First-principles data

HISS predicts that the (11-20) facet of Mg3Ga (P-6m2, no. 187) (film thickness 7.9 Å) (remark: doubtful: it includes the strain energy of another functional's geometry) has a surface energy of 0.67 J/m2.
DFT-HSE06 gives ordered Al0.75Ga0.25Te0.25Se0.25S0.5 (Pm, no. 6) (remark: doubtful: it includes the strain energy of another functional's geometry) a formation energy of -0.71 eV/atom.
DFT-HSE06 gives Ga_{Ni} in CuAl2-type Ta2Ni (1 out of 8) (remark: doubtful: it includes the strain energy of another functional's geometry) a substitution energy of -0.08 eV.
optB88-vdW gives the (010) facet of ZrTe2 (C2/m, no. 12) (film thickness 3.9 Å) an electron affinity of 4.69 eV.